crystal & space group & method & bulk modulus B$_{0}$ [GPa] \\
\hline
Sc5HfAl2 & Pbam & DFT (r2SCAN) & 70 \\
orthorhombic Ti-Sn compound Ti$_{5}$Sn & Cmmm & DFT (r2SCAN) & 112 \\
rhombohedral bismuth magnesium aluminum oxide BiMg$_{2}$AlO$_{6}$ & R3 & DFT (r2SCAN) & 172 \\
TmNiGa2 & Cmcm & DFT (r2SCAN) & 109 \\
tetragonal barium palladium oxide BaPd$_{2}$O$_{4}$ & I4$_{1}$/a & DFT (r2SCAN) & 98 \\
monoclinic Nb$_{2}$Se$_{2}$S & P2$_{1}$/m & DFT (r2SCAN) & 78 \\
TbNi4Cd & F-43m & DFT (r2SCAN) & 146 \\
hexagonal Cu-Ga compound CuGa & P6/mmm & DFT (r2SCAN) & 108 \\